According to a mean-field microkinetic model on RPBE//rev-vdW-DF2 (worse than guessing on published processes), thermal ALD of ZrAl3 on Al-terminated D0₂₃-ZrAl3(110) from ZrI4, then Al(CH3)2Cl, then H2 (doses: 10 Pa for 2 s then 100 Pa for 10 s then 100 Pa for 10 s, with 5 s purges) (remark: this model missed its lab check; saturation is unsure, as dense layers rebuild the surface; no growth of ZrAl3; that may be false, as this functional puts deposition too far uphill) has a net Al growth per cycle at 100 °C of 0.00 atoms/nm² and a net Zr growth per cycle at 100 °C of 0.00 atoms/nm².